Simulation summary

initially bare Si0.5Ge0.5(100), with buckled dimers (p(2×2)), after adsorbing 16.3 F per nm², 1.23 nm² supercell by r2SCAN+rVV10 (remark: a rebuilt layer, which a real surface needn't reach; from a provisional projection; one random arrangement of the alloy) => mean ICOHP of the intact back bonds to Ge before the modification (lifted surface Si bonded to 3 F of the added atoms) -5.33 eV, mean ICOHP of the intact back bonds to Ge after the modification (lifted surface Si bonded to 3 F of the added atoms) -6.05 eV
Ge(100) slab with F surface coverage of 4.7 atoms per square nanometre, built from the bare p(2×2) surface with buckled dimers, 1.28 nm² supercell by r2SCAN+rVV10 (remark: from a provisional projection) => mean ICOHP of the intact back bonds to Ge before the modification (surface Ge bonded to 1 F of the added atoms) -4.86 eV, mean ICOHP of the intact back bonds to Ge after the modification (surface Ge bonded to 1 F of the added atoms) -5.10 eV